DFT results

| Formula | Case | Theory | Remark | Result |
|---|---|---|---|---|
| polar Pca2₁ phase of HfO2 with 6.25 cat.% Ce | (111) film at +1% biaxial strain, one quasi-random Hf30Ce2O64 cell, uniform polarization reversal with the polar and spacer layers swapping roles | DFT (PBEsol) | not checked against measurements | energy of the reversed state relative to the start, with the dopants left in place 0.0 meV per formula unit; spontaneous polarization (half the charge switched along c) 49.6 μC/cm² |
| bare (100) face of TiN | reaction SiMe3(NMe2) → C5H14NSi* + H* (by C-H scission, on the surface's metal atoms; SiMe3(NMe2) = (dimethylamino)trimethylsilane), 1.16 nm² cell | RPBE//r2SCAN+rVV10 | r2SCAN+rVV10 missed its lab check on barriers | activation barrier (from the adsorbed state) 1.75 eV; transition-state energy (relative to the separated reactants) 2.42 eV |
| a single Bi adatom on Ti(0001) | unreacted with the surface | r2SCAN+rVV10 | this method missed its lab check; the slab's magnetism may be an artefact | binding energy against the free atom (positive if bound) 4.09 eV |
| dried amorphous SiO2, with strained, exposed Si and 1.4 free OH per nm² | RuO4 adsorbed, 1.45 nm² cell | optB88-vdW//r2SCAN+rVV10 | not checked against measurements; one patch of a glass that a learned potential made; the slab has a lower form | molecular adsorption energy (negative if bound) -0.80 eV |
| gaseous FeCpCl | name: chloro(cyclopentadienyl)iron | B2GP-PLYP-D3(BJ)//ωB97X-D3(BJ) | not checked against measurements; a ground state's spin is unsure | adiabatic ionization energy 8.57 eV |
| CH3F/(2×2)-O/Ir(111) with a quarter monolayer of fcc-site O | coverage 0.98 per nm², intact | r2SCAN+rVV10 in VASP | not checked against measurements | adsorption energy (negative if bound) -0.48 eV |
| TS1 for In-As hydrolysis of InCl2(H2O)-AsH2 (InAs cluster model) in water | 3 further explicit waters, in pure water, hydrolysis; at this point: H transfer | B3LYP-D4/C-PCM | - | In-As distance (bond to the leaving group) 2.591 Å; magnitude of the imaginary frequency 811 cm-1 |
| amorphous phase of In-Ga-Zn-O with 4:2:3 cation stoichiometry | O atom (neighbours Ga at 1.81 Å (which has 4 O), Zn at 2.03 Å (4 O), In at 2.04 Å (6 O); 2.33 Å from the defect) at interstitial H (charge -1; as H on metal; nearest metals Zn at 1.6 Å, Zn at 2.0 Å, Ga at 2.5 Å, In at 3.2 Å and In at 3.2 Å) | r2SCAN meta-GGA | not checked against measurements; a learned potential made the glass; usually not the lowest form at this charge; without the cell's charged background, about 0.2 eV higher per unit of positive charge; with the core hole its sign may differ | initial-state O 1s binding-energy shift (relative to its element's mean in the defect-free film) -0.38 eV; initial-state O 1s binding-energy shift (relative to the same atom without the defect) -0.84 eV |
| gas-phase reaction PbEt2 → PbHEt + C2H4 | - | ωB97M-V//PBE0-D3(BJ) | not checked against measurements | reaction enthalpy at 298 K 99.8 kJ/mol; Gibbs energy of reaction at 298 K and 1 bar 54 kJ/mol; Gibbs energy of reaction at 500 K and 1 bar 21 kJ/mol; Gibbs energy of reaction at 700 K and 1 bar -12 kJ/mol |
| amorphous In-Ga-Zn oxide (In:Ga:Zn = 4:1:1) | O atom (bonded to 4 In; 3.40 Å from the defect) at interstitial H (charge +1; as a hydroxyl; nearest metals Ga at 2.5 Å, In at 2.5 Å, In at 2.5 Å, Zn at 2.7 Å and In at 3.3 Å) | LAK on r2SCAN geometries | such values missed their lab check; a learned potential made the glass; the sign means little, as η is near 1 | quadrupole coupling C_Q of ¹⁷O 2.14 MHz |
| reaction Al(C2H5)3Br* + TaBr4* → Al(C2H5)2Br* + Ta(C2H5)Br4* on the Al-terminated Al3Ta(110) surface | - | harmonic transition-state theory on rev-vdW-DF2 | this method missed its lab check on barriers; the barrier may be too low, as DFT didn't follow the whole path | log10 of the forward rate constant in s⁻¹ (200 °C, per site at unit coverages) -7.9; log10 of the forward rate constant in s⁻¹ (300 °C, per site at unit coverages) -4.3; log10 of the forward rate constant in s⁻¹ (400 °C, per site at unit coverages) -1.9; log10 of the backward rate constant in s⁻¹ (300 °C, per site at unit coverages) 0.5 |
| gas-phase dissociative electron attachment e⁻ + InMe2(NH3) → InMe(NH3) + CH3⁻ | - | ωB97M-V//ωB97X-D3(BJ) | not checked against measurements | thermochemical threshold energy at 0 K 1.24 eV |